PBEsol predicts that Ga₂Mo₃ (space group #127) has a formation enthalpy of 0.04 eV/atom.
PET-OMAD-S+D3(BJ) (machine-learned potential) predicts that I₄Li₂Sn (space group #1) (P1-ordered, unlike-pair fraction 38%) has a formation enthalpy of -1.20 eV/atom.
PET-OMat-S (machine-learned potential) gives Au₂CuIn₄ (space group #166) a formation enthalpy of -0.17 eV/atom.
r2SCAN+rVV10 predicts that C₂Mo₂N₄Nb₃V (space group #8) has a formation enthalpy of -0.74 eV/atom.